Calculated properties

SiF3 adsorbed on bare Cu(111), coverage 1.14 per nm², intact by r²SCAN+rVV10 → net atoms-in-molecules (Bader) charge on the adsorbate -0.12 e, ΔWF on adsorption 0.66 eV, unsigned net spin moment of the adsorbate by Hirshfeld population analysis 0.00 μB
SiN adsorbed on the Mo (321) facet by rev-vdW-DF2 → net QTAIM charge on the adsorbate -1.09 e, work-function difference between the surface with and without the adsorbate, one adsorbate per 1.11 nm² 0.05 eV, highest harmonic vibrational frequency of the adsorbate 795 cm-1
B2H6 adsorbed on bare TiN(100), coverage 0.86 per nm², intact by r²SCAN+rVV10 → net atoms-in-molecules (Bader) charge on the adsorbate -0.14 e, ΔWF on adsorption 0.00 eV
cyclo[CCCH2CHCHCHCH2CH](ads) on Rh(211) by rev-vdW-DF2 → net QTAIM charge on the adsorbate -0.39 e, work-function difference between the surface with and without the adsorbate, one adsorbate per 1.07 nm² -0.84 eV, highest harmonic vibrational frequency of the adsorbate 3027 cm-1
SF6/a-SiO2 with 4.1 surface OH groups per nm², molecular adsorption, coverage 0.69 nm⁻² by r²SCAN+rVV10 (remark: one small patch, and a learned potential made the glass; the surface is metastable, as it has a lower form) → net atoms-in-molecules (Bader) charge on the adsorbate -0.02 e, shift in the local vacuum level above the surface upon adsorption -0.05 eV
atomic O adsorbed on N-terminated ε-TaN(10-11) by rev-vdW-DF2 → net QTAIM charge on the adsorbate -1.14 e, work-function difference between the surface with and without the adsorbate, one adsorbate per 1.12 nm² 0.15 eV, highest harmonic vibrational frequency of the adsorbate 611 cm-1
CCHCHCCHCC adsorbed on the Ru (10-15) facet by rev-vdW-DF2 → net QTAIM charge on the adsorbate -1.58 e, work-function difference between the surface with and without the adsorbate, one adsorbate per 1.35 nm² -0.33 eV, highest harmonic vibrational frequency of the adsorbate 3028 cm-1
Si(nPr)(OMe)3 adsorbed on bare β-Mo2N(001), molecular adsorption, coverage 0.69 nm⁻² by r²SCAN+rVV10 (remark: the surface is metastable, as it has a lower form) → net atoms-in-molecules (Bader) charge on the adsorbate 0.02 e, ΔWF on adsorption -0.90 eV
TiBr4 on Si-terminated C54 TiSi2(111) with a preadsorbed chlorine density of 10.3 × 10¹⁴ atoms/cm², supercell area of 1.36 nm² by rev-vdW-DF2 (remark: the surface itself rearranges; the layer rearranges into a lower form than its reference; it may split as it lands; the layer has a lower arrangement that the search missed; may include a further rebuilding of the surface) → net QTAIM charge on the adsorbate 0.02 e, adsorption-induced work function shift Δφ -0.01 eV, highest harmonic vibrational frequency of the adsorbate 383 cm-1
CH2CH(CH2)OH adsorbed on the Ir (111) facet by rev-vdW-DF2 → net QTAIM charge on the adsorbate -0.19 e, work-function difference between the surface with and without the adsorbate, one adsorbate per 1.03 nm² -0.95 eV, highest harmonic vibrational frequency of the adsorbate 3554 cm-1
Ir(cyclo[CCHCHCHCH])(CO)2 adsorbed on Si-terminated IrSi(011) (axes b < a < c) by rev-vdW-DF2 → net QTAIM charge on the adsorbate -1.48 e, work-function difference between the surface with and without the adsorbate, one adsorbate per 1.57 nm² 0.10 eV, highest harmonic vibrational frequency of the adsorbate 3118 cm-1
cyclo[C(CH3)CH2CH2CHCH] adsorbed on Pt(111) by rev-vdW-DF2 → net QTAIM charge on the adsorbate 0.14 e, work-function difference between the surface with and without the adsorbate, one adsorbate per 1.29 nm² -0.94 eV, highest harmonic vibrational frequency of the adsorbate 2999 cm-1
HfCp2Cl2 adsorbed on hydroxylated α-Al2O3(0001), with 15.3 bridging OH per nm², coverage 0.73 per nm², intact by r²SCAN+rVV10 → net atoms-in-molecules (Bader) charge on the adsorbate 0.00 e, shift in the local vacuum level above the surface upon adsorption 0.62 eV
MoF6 adsorbed on bare rutile-phase TiO2(110), molecular adsorption, coverage 0.87 nm⁻² by r²SCAN+rVV10 (remark: the gap nearly closes, so it's sensitive to the cell and method; at best metastable, as a reacted form is lower in r2SCAN+rVV10) → net atoms-in-molecules (Bader) charge on the adsorbate -0.04 e, shift in the local vacuum level above the surface upon adsorption -0.65 eV
SO2 adsorption on Si(100)-2×1 with a single H on each atom of every dimer, molecular adsorption, coverage 0.85 nm⁻² by r²SCAN+rVV10 (remark: at best metastable, as a reacted form is lower in r2SCAN+rVV10) → net atoms-in-molecules (Bader) charge on the adsorbate -0.08 e, shift in the local vacuum level above the surface upon adsorption 0.08 eV
Al(N(CH3)2)(acac) adsorbed on Al-terminated RuAl(100), acac: acetylacetonate by rev-vdW-DF2 → net QTAIM charge on the adsorbate -1.23 e, work-function difference between the surface with and without the adsorbate, one adsorbate per 1.61 nm² -0.33 eV, highest harmonic vibrational frequency of the adsorbate 3048 cm-1
Ta(NtBu)(NEt2)3 adsorbed on bare monoclinic HfO2(-111), molecular adsorption, coverage 0.57 nm⁻² by r²SCAN+rVV10 → net atoms-in-molecules (Bader) charge on the adsorbate 0.07 e, shift in the local vacuum level above the surface upon adsorption -0.75 eV
Si2H6 adsorbate on the Si termination of CoSi2(111) with an existing SiCl adlayer (5.4 SiCl nm⁻²), supercell area of 1.12 nm² by rev-vdW-DF2 → net QTAIM charge on the adsorbate -0.01 e, adsorption-induced work function shift Δφ 0.01 eV, highest harmonic vibrational frequency of the adsorbate 2157 cm-1
CHCN adsorbed on Co(0001) by rev-vdW-DF2 → net QTAIM charge on the adsorbate -1.06 e, work-function difference between the surface with and without the adsorbate, one adsorbate per 0.85 nm² -0.28 eV, highest harmonic vibrational frequency of the adsorbate 3008 cm-1
AlCl3/IrO2(110) adsorption system with a bare substrate, molecular adsorption, coverage 0.83 nm⁻² by r²SCAN+rVV10 (remark: partly dissociated, with a bond stretched by over 18%; the thin slab distorts) → net atoms-in-molecules (Bader) charge on the adsorbate 0.61 e, ΔWF on adsorption 0.55 eV
SiH2 adsorbate on TaSi2(10-12), Si-terminated by rev-vdW-DF2 → net QTAIM charge on the adsorbate -0.34 e, work-function difference between the surface with and without the adsorbate, one adsorbate per 1.53 nm² -0.07 eV, highest harmonic vibrational frequency of the adsorbate 2126 cm-1
CHF3(ads) on bare β-phase Si3N4(0001), molecular adsorption, coverage 0.67 nm⁻² by r²SCAN+rVV10 (remark: the surface is metastable, as it has a lower form; at best metastable, as a reacted form is lower in r2SCAN+rVV10) → net atoms-in-molecules (Bader) charge on the adsorbate -0.04 e, shift in the local vacuum level above the surface upon adsorption -0.43 eV
C2H5 on Co/Si-terminated CoSi(100) with 15.4 preadsorbed Si atoms per nm², supercell area of 1.17 nm² by rev-vdW-DF2 (remark: the surface itself rearranges; the layer rearranges into a higher form than its reference, and a lower one may exist) → net QTAIM charge on the adsorbate -0.61 e, adsorption-induced work function shift Δφ -0.31 eV, highest harmonic vibrational frequency of the adsorbate 2997 cm-1
BH3 adsorbed at the bare (-111) face of monoclinic ZrO2, molecular adsorption, coverage 0.75 nm⁻² by r²SCAN+rVV10 → net atoms-in-molecules (Bader) charge on the adsorbate 0.09 e, shift in the local vacuum level above the surface upon adsorption 0.23 eV